Computed values

- tetragonal HgP2 in #96, (001) face, 4.9 Å thick layer: DFT (PBEsol) E_surf 0.42 J/m²
- tetragonal TaMo2 in #123, (110) face, 9.0 Å thick layer: LDA (VWN) (remark: doubtful: it includes the strain energy of another functional's geometry) E_surf 3.18 J/m²
- Ti2Rh3 in I4/mmm, (001) surface, 22.4 Å film: PET-OMAD-S (machine-learned potential) E_surf 1.69 J/m²
- tetragonal KMnCl3 in #127, (100) face, 6.9 Å thick layer: DFT (PBEsol) (remark: not the ground state) E_surf 0.14 J/m²
- trigonal Zr2Ni4ZnAl in #164, (10-10) face, 10.5 Å thick layer: r2SCAN meta-GGA E_surf 2.45 J/m²
- hexagonal MgHf4InN2 in #187, (11-20) face, 4.8 Å thick layer: PET-OMat-S (machine-learned potential) E_surf 1.64 J/m²
- NiAs-type AlP in P63/mmc, (11-20) surface, 5.4 Å film: DFT (PBEsol) E_surf 1.19 J/m²
- tetragonal IrCo2Ni2Al5 in #99, (110) face, 8.2 Å thick layer: r2SCAN meta-GGA E_surf 2.03 J/m²
- orthorhombic Zr2PtSi2 in #71, (100) face, 5.7 Å thick layer: r2SCAN meta-GGA E_surf 2.27 J/m²
- CoSb2-type RhP2, (100) face, 5.3 Å thick layer: rev-vdW-DF2 (remark: doubtful: it includes the strain energy of another functional's geometry) E_surf 1.42 J/m²
- Ti4MoIr5 in P4/mmm, (110) surface, 4.0 Å film: PET-OMAD-S (machine-learned potential) E_surf 2.45 J/m²
- rhombohedral Ni3Ge2 in #166, (0001) face, 18.3 Å thick layer: vdW-DF-cx (remark: doubtful: it includes the strain energy of another functional's geometry) E_surf 1.70 J/m²
- orthorhombic CdTe in #62, (100) face, 14.1 Å thick layer: r2SCAN meta-GGA E_surf 0.12 J/m²
- rhombohedral BaPdZn2 in #160, (11-20) face, 8.8 Å thick layer: rev-vdW-DF2 (remark: doubtful: it includes the strain energy of another functional's geometry) E_surf 0.78 J/m²
- orthorhombic Ag3PSe4 in #31, (100) face, 3.9 Å thick layer: DFT (PBEsol) E_surf 0.46 J/m²
- tetragonal BaMgAg in #129, (100) face, 11.7 Å thick layer: HSE06 hybrid DFT (remark: doubtful: it includes the strain energy of another functional's geometry) E_surf 0.50 J/m²
- Hf3Co2Zn3 in P-62m, (10-10) surface, 11.6 Å film: DFT (PBEsol) E_surf 2.44 J/m²
- orthorhombic MnPt6Zn5 in #65, (010) face, 18.1 Å thick layer: HSE06 hybrid DFT (remark: not the ground state; doubtful: it includes the strain energy of another functional's geometry) E_surf 1.67 J/m²
- orthorhombic LiO3 in #44, (010) face, 7.5 Å thick layer: DFT (PBEsol) E_surf 0.48 J/m²
- tetragonal MgCu2SiSe4 in #121, (100) face, 8.5 Å thick layer: PET-OMat-S (machine-learned potential) (remark: doubtful: the cells may differ in a second way, such as a distortion that only some of them made, so their differences needn't come from the stated change) E_surf 0.70 J/m²
- rhombohedral Ag5Al2 in #166, (10-11) face, 12.5 Å thick layer: vdW-DF-C09 (remark: doubtful: it includes the strain energy of another functional's geometry) E_surf 1.39 J/m²
- monoclinic Tb2Fe2CSi2 in #12, (010) face, 7.8 Å thick layer: MACE-MPA-0 (machine-learned potential) E_surf 1.85 J/m²
- rhombohedral Ba2Pd6CuP in #166, (11-20) face, 10.2 Å thick layer: r2SCAN meta-GGA E_surf 1.03 J/m²
- tetragonal CaCu9Cd2 in #127, (100) face, 4.1 Å thick layer: PET-OMat-S (machine-learned potential) E_surf 1.25 J/m²